DFT results

Calculations on Y₂MoO₃(SeO₃)₃ [P1̄] with HSE06 yield a theoretical minimum direct band gap of 4.24 eV and a theoretical SOC-corrected band gap of 4.17 eV.
With r²SCAN, we obtain for the (101̄2) surface of PrAgSn [P6₃mc] a surface energy per unit area of 1.01 J m-2.
Calculations on the (110) surface of Y₁₂Ni₆Cd [Im3̄] (slab: large) with RPBE yield a H₂O adsorption energy (RPBE) of -0.68 eV, a NH₃ adsorption energy (RPBE) of -0.70 eV and an E_ads(H₂O) − E_ads(NH₃) (RPBE) of 0.023 eV.
With r2SCAN+rVV10, we obtain for the (211) surface of Hf₂N [P4₂/mnm] a surface energy per unit area of 2.71 J m-2.